{"formula": "GaAlAsP", "sg": "Cm", "xc": "r2SCAN+D3(BJ)", "E_mix (ref. GaAlAs2 and GaAlP2, both Cm) [meV per atom]": 1.966}